Computed values

Q: What does HSE give for NbLi2Br6 (#148)?
A: The calculated Eg (direct) is 1.32 eV.

Q: What does r²SCAN give for PtCa2N2 (#139)?
A: The elastic modulus c11 is 148 GPa, the elastic modulus c12 is 51.4 GPa, the elastic modulus c13 is 50.8 GPa, the elastic modulus c33 is 272 GPa, the elastic modulus c44 is 44.3 GPa and the elastic modulus c66 is 63.1 GPa.